Calculated properties

- a single Na adatom on Si(100)-(2×1), with one OH and one H on each dimer, and every OH on the same side of the row: DFT-PBEsol (remark: the same calculation in r2SCAN+rVV10 missed its lab check on barriers; a lower route may have been missed) lowest-barrier direction's hop activation energy 0.405 eV, activation energy for surface diffusion by hopping, second-lowest-barrier direction 0.813 eV
- a single Ti adatom on Al(111) under 1.5% of biaxial compression: RPBE (remark: not checked against measurements) lowest-barrier direction's hop activation energy 0.124 eV
- Bi adatom on Ir(100): RPBE (remark: the same calculation in r2SCAN+rVV10 missed its lab check on barriers) lowest-barrier direction's hop activation energy 0.863 eV